Calculated properties

ordered Na0.5Li0.5FeSi2O6 [#5] was studied in HSE06, where its calculated band gap equals 4.03 eV.
Within r²SCAN, CaPd7 [#225] is found to have a bulk modulus of 146 GPa.
Ca2Zn3In [Fmmm] was studied in r²SCAN, where its interband ε2 (0.5 eV) equals 37, its interband ε2 (0.75 eV) equals 25, its interband ε2 (1 eV) equals 28, its interband ε2 (1.25 eV) equals 32, its interband ε2 (1.5 eV) equals 24 and its interband ε2 (2 eV) equals 8.8.
MnFe2(PO4)2·2H2O [P-1] was studied in r2SCAN+U, where its largest spin moment within a sphere equals 4.25 μB.
Within r2SCAN+rVV10, C18H13NO2 [P-1] is found to have a distance to the next valence band of 0.30 eV.
C3NO2Zr6 [#12] was studied in r²SCAN, where its electrons per atom (filled shells, N 2p) equals 4.2 and its band centre from the Fermi level (filled shells, N 2p) equals -4.94 eV.
Within r²SCAN, Nb2NiSi2 [#71] is found to have an interband ε2 (3 eV) of 16 and an interband ε2 (5 eV) of 9.7.
AgCaInSc [#216] was studied in r²SCAN, where its electrons per atom (filled shells, In 5p) equals 3.2 and its band centre from the Fermi level (filled shells, In 5p) equals -1.59 eV.
Within r²SCAN, HfPTi [#189] is found to have a shear modulus of 104 GPa, a Young's modulus of 260 GPa, a Poisson ratio of 0.24, a density of 8.91 g/cm³, a hydrostatic bulk modulus of 169 GPa and a universal anisotropy index of 0.10.
K3O8Ta [#121] was studied in r²SCAN, where its bulk over shear modulus equals 2.05, its longitudinal sound speed equals 4.01 km/s, its transverse sound speed equals 2.18 km/s, its mean sound speed equals 2.43 km/s, its Debye temperature equals 294 K and its minimum lattice thermal conductivity equals 0.77 W/(m K).
Within r²SCAN, CSi9Ti15 [#186] is found to have a nearest neighbours (Ti–C) of 2.16 Å, a nearest neighbours (Ti–Si) of 2.56 Å and a nearest neighbours (Ti–Ti) of 2.57 Å.
Ag2O4Rb3 [#63] was studied in r²SCAN, where its calculated band gap equals 0.89 eV.